Computed values

Q: What does ωB97M-V/SMD//B3LYP-D4 give for the aqueous oxidation of the Si-H bond of Si-H at a corner of a ten-atom cage cut from silicon and capped with H, as on a (111) face (a cluster model of silicon) by H2SO5 (3 further explicit waters, etchant at 1 mol/L, its parts already together, one-step oxidation) (remark: this method missed its lab check; probably too high, as this functional overestimates saddles with a long O-O bond)?
A: The Gibbs energy of the transition state relative to the separated reactants (Si-O forms, H-O forms, Si-H breaks, O-O breaks and H transfer, 25 °C) is 136.8 kJ/mol.